{"compound": "hydroxylated wurtzite ZnO(0001), with 5.6 bridging OH per nm²", "system": "surface Zn atom (bonded to 4 O; 1.3 Å below the adsorbate-free surface's top heavy atom; one of 2 alike) beside intact adsorbed BF3, coverage 0.92 per nm²", "method": "HSE06 ΔSCF on r2SCAN+rVV10 geometries", "remark": "its lab check passed, but had no case like this; the slab has an unscreened polarization field; the slab's own field lowers the top's lines by roughly 0.2 eV against the substrate's; a bond of the surface opens", "Zn 2p3/2 BE shift from the substrate signal [eV]": 0.45}